With r2SCAN+U, we obtain for Co₂ScSnO₆ (No. 146) an ab-plane hole mass of 3.2 mₑ and a c-axis hole effective mass of 2.5 mₑ.
With r²SCAN, we obtain for La₃GaO (No. 123) an average QTAIM charge of La of 0.93 e, an average QTAIM charge of Ga of -1.34 e and an average QTAIM charge of O of -1.44 e.
Calculations on Na₃LiNp₂S₆ (No. 12) with r²SCAN yield a Np–S nearest-neighbor distance of 2.70 Å, a Li–S nearest-neighbor distance of 2.80 Å and a Na–S nearest-neighbor distance of 2.85 Å.
With r2SCAN+rVV10, we obtain for La₄IrTe₂S (No. 10) an unscreened free-carrier plasma energy ħω_p of 2.35 eV, a lowest of the three principal unscreened plasma energies of 1.85 eV, a lowest volume plasmon energy Ep of 13.46 eV, an opaque-surface solar absorptance α_sol of 65 %, a visible light transmission (VLT) through a 10 nm film of 56 % and a hyperbolic spectral bandwidth Δ(ħω) of 0.00 eV.